r²SCAN+rVV10 predicts that the (101) facet of Bi2SnLa4 (I-42d) (terminated by Bi over La and Bi and, on the other side, terminated by La over Bi) has a mean surface energy of 0.97 J/m² and a mean tensile surface stress averaged over directions of 0.4 N/m.
DFT-r2SCAN predicts that the (110) facet of filled skutterudite Pt4LaGe12 (terminated by a half layer of Ge over 2 Ge) has a mean surface energy of 1.09 J/m² and a mean tensile surface stress averaged over directions of 0.0 N/m.
DFT-r2SCAN gives the (10-10) facet of Tl2Ba (P6_3/mmc) (terminated by Tl over Tl and, on the other side, terminated by Ba over Tl) a mean surface energy of 0.70 J/m² and a mean tensile surface stress averaged over directions of 0.3 N/m.
DFT-r2SCAN predicts that the (101) facet of ZrS (zirconium monosulfide) (I4_1md) (terminated by a half layer of S over Zr and, on the other side, terminated by a half layer of S over S and Zr) has a mean surface energy of 1.74 J/m² and a mean tensile surface stress averaged over directions of 1.5 N/m.
DFT-r2SCAN gives the (100) surface of Co3S4 (Fd-3m) (ending in half a plane of Co over 2 S) a mean surface energy of 0.93 J/m² and a mean tensile surface stress averaged over directions of -0.4 N/m.
r²SCAN+U predicts that the (100) facet of murdochite-type MnMg6O8 (terminated by O over Mg4O2 and, on the other side, terminated by Mg2MnO4 over O) has a mean surface energy of 1.15 J/m², a filled surface states above valence top of 0.39 eV, an empty surface states below conduction bottom of 0.71 eV and a mean tensile surface stress averaged over directions of 2.4 N/m.
r²SCAN+rVV10 predicts that the (010) surface of La4PSe3 (Cmmm) (ending in La over 2 Se and, on the other side, ending in La2PSe over La) has a mean surface energy of 0.77 J/m² and a mean tensile surface stress averaged over directions of 1.1 N/m.
DFT-r2SCAN gives the (10-11) facet of Sc2CaS3 (P-3m1) (terminated by Ca over S and, on the other side, terminated by S over Sc) a mean surface energy of 0.90 J/m² and a mean tensile surface stress averaged over directions of 0.9 N/m.
DFT-r2SCAN gives the (01-12) surface of Mg2Rh3Sb2 (R3m) (ending in half a plane of Mg over Mg and 2 Rh and, on the other side, ending in half a plane of Mg over Rh) a mean surface energy of 1.27 J/m² and a mean tensile surface stress averaged over directions of 0.7 N/m.
DFT-r2SCAN gives the (001) facet of IrMnLaSi2 (I-4m2) (terminated by La over Si and, on the other side, terminated by Si over MnIr) a mean surface energy of 1.61 J/m² and a mean tensile surface stress averaged over directions of 1.1 N/m.
DFT-r2SCAN gives the (111) facet of half-Heusler RuNbSb (terminated by Sb over Ru and, on the other side, terminated by Nb over Ru) a mean surface energy of 1.98 J/m² and a mean tensile surface stress averaged over directions of 0.8 N/m.
DFT-r2SCAN gives the (110) surface of Zr2S (Pnnm) (ending in Zr2S over Zr and, on the other side, ending in S over Zr) a mean surface energy of 1.55 J/m² and a mean tensile surface stress averaged over directions of 1.0 N/m.
DFT-r2SCAN gives the (100) surface of Sc3ZrCu4 (P4/mmm) (ending in half a plane of Cu over Sc3Zr) a mean surface energy of 1.75 J/m² and a mean tensile surface stress averaged over directions of 0.9 N/m.
DFT-r2SCAN predicts that the (110) facet of Al16Rh7Sc6 (Fm-3m) (terminated by Sc2Rh3Al8 over 2 Al and, on the other side, terminated by 2 Al over 2 Sc) has a mean surface energy of 1.67 J/m² and a mean tensile surface stress averaged over directions of 2.1 N/m.
r²SCAN+rVV10 predicts that the (001) surface of Ba4InP4 (P42/nmc) (ending in In over 2 Ba and, on the other side, ending in 2 Ba over 2 P) has a mean surface energy of 0.66 J/m² and a mean tensile surface stress averaged over directions of 0.6 N/m.
r²SCAN+U predicts that the (311) facet of MnCaF6 (Fm-3m) (terminated by F over a half layer of Ca and 2 F) has a mean surface energy of 0.40 J/m², a filled surface states above valence top of 0.77 eV, an empty surface states below conduction bottom of 0.16 eV and a mean tensile surface stress averaged over directions of 0.9 N/m.